Simulation summary

At the PBEsol on HSE06 bands + spin-orbit coupling level, GaAl2BP4 [Pmm2] (at 4.5 GPa) (remark: doubtful) shows an isotropic average of the electron mobility at room temperature of 439.8 cm² V⁻¹ s⁻¹.
According to GGA-PBEsol, MgLaCuP2 [P3m1, No. 156] (under biaxial strain of -2.4% in the (11-20) plane, other dimensions fixed) (remark: doubtful) has a static dielectric constant of 20.9.
According to GGA-PBEsol, YPdAu4 [R3m, No. 160] has an E_form of -0.54 eV/atom.
At the HSE06 hybrid DFT level, NbWIrO9 [P3m1, No. 156] shows a volume per atom of 13.6 Å³/atom.